We ran DFT-HSE06 on Mg2V2O7 (P-1) (+1% uniaxial strain along [010], other dimensions held) and found that its nearest-neighbor distance averaged over all atoms is 1.746 Å, its shortest V–X distance (X in the first shell) is 1.616 Å and its first-shell V bond distance (max.) is 1.801 Å.
When Nb3V (Cmcm) (-3% uniaxial strain along [001], other dimensions held) is calculated with DFT-r2SCAN, the nearest-neighbor distance averaged over all atoms is 2.689 Å, the shortest V–X distance (X in the first shell) is 2.663 Å and the first-shell V bond distance (max.) is 3.311 Å.
When rhombohedral Pb₃Si₁₃ (R3m) (uniaxial [0001] strain of +3%, laterally clamped) is calculated with DFT-r2SCAN, the nearest-neighbor distance averaged over all atoms is 2.433 Å, the shortest Pb–X distance (X in the first shell) is 2.590 Å and the first-shell Pb bond distance (max.) is 2.736 Å.
When tetragonal CaRu₂BPb₂ (P4/mmm) (in the CaRu₂BGe₂ lattice) is calculated with DFT-r2SCAN, the nearest-neighbor distance averaged over all atoms is 2.324 Å and the Pb-site bond length averaged over the 5 nearest neighbours is 2.550 Å.
We ran DFT-PBEsol on Pb3Zn2S4Se (R3m) (on the lattice of Pb3Cd2S4Se) and found that its nearest-neighbor distance averaged over all atoms is 2.693 Å and its Zn-site bond length averaged over the 6 nearest neighbours is 2.749 Å.
When TaFe (Pm-3m) (spins up-up-down-down) is calculated with DFT-PBEsol, the nearest-neighbor distance averaged over all atoms is 2.621 Å.
When orthorhombic Cs₂Te₃ (Cmc2₁) (uniaxial [100] strain of +2%, laterally clamped) is calculated with DFT-r2SCAN, the nearest-neighbor distance averaged over all atoms is 3.225 Å, the shortest Cs–X distance (X in the first shell) is 3.851 Å and the first-shell Cs bond distance (max.) is 4.141 Å.
When monoclinic SnSi₂O₆ (C2) (in the Si₂GeO₆ lattice) is calculated with DFT-PBEsol, the nearest-neighbor distance averaged over all atoms is 1.659 Å and the Sn-site bond length averaged over the 4 nearest neighbours is 1.933 Å.